Computed values

Within HSE06 ΔSCF on r2SCAN+rVV10 geometries, a Y atom (bonded to 15 C, and to O of the surface) of intact adsorbed Y(EtCp)3 on hydroxylated α-cristobalite SiO$_{2}$(101) (single silanols, 4.9 OH/nm²) (areal coverage of 0.61 per square nanometer) (remark: not checked against measurements; less sure for a transition metal in a compound) is found to have a core-level Y 3d5/2 binding-energy shift (relative to Y bonded to 15 C in gaseous Y(EtCp)3) of -0.23 eV.